Computed values

| Crystal | Space group | System | Theory | Mean atomic volume [Å^3/atom] |
|---|---|---|---|---|
| rhombohedral Cu₆Pb₃Sb₂Se₃₂Sn₆Sr₉ | R3 | - | r²SCAN | 28.0 |
| MgAs2Te4 | R-3m | - | vdW-DF-cx | 27.8 |
| orthorhombic Cs₂Zn₃Se₄ (cesium zinc selenide) | Ibam | - | HSE06 | 29.5 |
| KNaSb2Se4 | P-1 | - | r²SCAN+rVV10 | 28.6 |
| trigonal TiNb₂C₃ (titanium niobium carbide) | P3̄m1 | - | r²SCAN | 10.9 |
| monoclinic ordered Hf₀.₅Ti₀.₅O₂ | C2/c | - | r²SCAN | 10.5 |
| orthorhombic TiNb₂B₄ (titanium niobium boride) | Immm | - | r²SCAN | 10.2 |
| orthorhombic BaF₅NW | Pmn2₁ | - | HSE06 | 15.2 |
| orthorhombic AsGeMgP | I2₁2₁2₁ | - | r²SCAN | 23.3 |
| Na2N | Imm2 | no spin | rev-vdW-DF2 | 25.2 |
| rhombohedral Bi₂IPTe | R3m | - | rev-vdW-DF2 | 32.4 |
| TaW2Si4N9 | P3m1 | - | r²SCAN | 10.5 |